Computed values

At the r²SCAN+rVV10 level, the band of the symmetric C-H stretch of CH3 bonded to Si (5 modes per cell) at the reacting site after the step O-H* + SiMe3(NMe2) → O-SiMe3* + HNMe2 on α-cristobalite SiO$_2$(101) with a trimethylsiloxy grafting density of 2.4 nm⁻² and 2.4 OH groups per nm² (in-plane cell area of 1.6 nm²) (remark: such values missed their lab check in r2SCAN+rVV10; one of several forms of this termination; the product may have lower forms) shows a harmonic wavenumber of the band's lowest mode of 3008 cm-1, a harmonic wavenumber of the band's highest mode of 3028 cm-1, a harmonic wavenumber (as seen by a field normal to the surface) of 3022 cm-1 and a harmonic wavenumber (as seen by a field parallel to the surface) of 3017 cm-1.